Computed values

Calculations on 2H-MoSe2 (P63/mmc) with Cl on 1% of the Se sites (3.2×10²⁰ cm⁻³) (bulk layered crystal, periodic array of neutral dopants, at the undoped r2SCAN+rVV10 lattice, site symmetry 3m, no spin-orbit coupling) with r2SCAN on r2SCAN+rVV10 geometries (remark: not checked against measurements; another form is close in energy, and other methods may prefer it) yield an energy of the electron valley a fraction 0.25 from K toward H, referenced to the CBM, undoped host of 0.179 eV, a change in the conduction valley energy at 0.25 of the K→H path relative to the band edge due to doping of 0.043 eV, an energy depth of the K valence valley under the valence band edge, undoped host of 0.323 eV and a doping-induced change in the energy separation between the valence band maximum and the valence valley at K of -0.005 eV.